Computed values

With TM, we obtain for AgCu₃Au₃In (space group P3m1) (periodic 2/2 multilayer) (remark: doubtful: it includes the strain energy of another functional's geometry) a ΔHf of -0.01 eV/atom.
With DFT (PBEsol), we obtain for Cr2CN (space group C2/m) (2 + 2 superlattice) a power reflection coefficient at 589 nm of 65.07 %, a refractive index n (λ = 589 nm) of 3.414, an extinction coefficient at 589 nm of 4.429, a refractive index n (λ = 193 nm) of 2.204 and an extinction coefficient at 193 nm of 2.396.
With LAK, we obtain for a sheet of chromium thiochloride (bilayer, parallel stacking, Cl over Cr) a computed band-gap energy of 1.52 eV.
Calculations on Pd₂AgSn (space group Fm3̄m) with DFT (PBEsol) yield a volume per atom of 16.3 A^3/atom.
With optB88-vdW, we obtain for AlB2-type hafnium diboride a density of electronic states g(E) within roughly 0.4 eV on either side of the Fermi level of 0.099 states/eV per atom, a Hill-averaged shear modulus GH of 236.7 GPa, an E_Hill of 541.0 GPa, an elastic stiffness c11 of 588.6 GPa, an elastic stiffness c12 of 69.83 GPa and an elastic stiffness c13 of 129.2 GPa. As measured, it has a shear modulus of 223 GPa (ceramic) and a Young's modulus of 500 GPa (AlB2 type).
Calculations on strontium astatide (space group P3̄m1) with HSE06+D3 yield an a of 4.849 angstrom, a lattice parameter c of 7.366 angstrom, a volumetric mass density of 5.619 g/cm3, an average distance from each atom to its closest neighbor of 3.381 angstrom and a mean bond length at the Sr site for 6-fold coordination of 3.381 angstrom.
With r2SCAN meta-GGA, we obtain for Ti2TaMoGeSi (space group Pm) (2 + 2 superlattice) a density of electronic states g(E) within roughly 0.4 eV on either side of the Fermi level of 0.658 states/eV per atom.
Calculations on SrMg2AsP (space group Cmmm) (1 + 1 superlattice) with HSE06 hybrid DFT yield a me* of 0.27 m_0.
With rev-vdW-DF2, we obtain for copper(I) dicyanamide (space group Cmcm) a me* of 0.38 m_0.
Calculations on MnFe3Co3Pt (space group Pmm2) (1 + 1 superlattice) with MACE-MPA-0 (machine-learned potential) yield a ΔHf of 0.01 eV/atom.
Calculations on LiIr₂Si (space group Fm3̄m) with r2SCAN+rVV10 yield a ΔHf of -0.72 eV/atom.
With DFT-LDA, we obtain for a sheet of NbS₂H (bilayer, parallel stacking, S over H) an electron affinity (EA) of 4.54 eV.
Calculations on Hf₃Zr₃N₂ (space group R3̄) (periodic 2/2 multilayer) with WC yield a computed band-gap energy of 0.00 eV.
Calculations on Sc₂AgCu (space group Cmcm) with DFT (PBEsol) yield a density of electronic states g(E) within roughly 0.4 eV on either side of the Fermi level of 0.885 states/eV per atom.
With MACE-MPA-0 (machine-learned potential), we obtain for MgP2 (space group I4122) a ΔHf of -0.29 eV/atom.
With vdW-DF-cx, we obtain for rock-salt InSb (space group Fm-3m) a density of electronic states g(E) within roughly 0.4 eV on either side of the Fermi level of 0.607 states/eV per atom.
Calculations on ZnCdSb₂P₂ (space group Pm) (periodic 1/1 multilayer) with HSE06 hybrid DFT yield a computed band-gap energy of 0.00 eV.
With HISS, we obtain for L12 TaRh₃ a computed band-gap energy of 0.00 eV.
With r2SCAN meta-GGA, we obtain for Sr2Ag2Pd2ZnGe3 (space group P2) (2 + 2 superlattice) a mean bond length at the Pd site for 4-fold coordination of 2.522 angstrom and a mean bond length at the Ag site for 4-fold coordination of 2.662 angstrom.
With SevenNet-0 (machine-learned potential), we obtain for GdErB3C2 (space group Amm2) (1 + 1 superlattice) a volume per atom of 12.2 A^3/atom.
With DFT (PBEsol), we obtain for ZrTaV₂Ge₂ (space group P4mm) a density of electronic states g(E) within roughly 0.4 eV on either side of the Fermi level of 0.501 states/eV per atom.
With r2SCAN meta-GGA, we obtain for MgAgAs (space group P4/nmm) a volumetric mass density of 6.044 g/cm3, an average distance from each atom to its closest neighbor of 2.713 angstrom, an a of 4.054 angstrom, a lattice parameter c of 6.923 angstrom and a mean bond length at the As site for 9-fold coordination of 2.828 angstrom.
With RPA@r2SCAN, we obtain for LaPtCu2 (space group R3m) a ΔHf of -0.47 eV/atom.
With DFT (PBEsol), we obtain for HfVRuNi (space group P4mm) a volume per atom of 14.2 A^3/atom.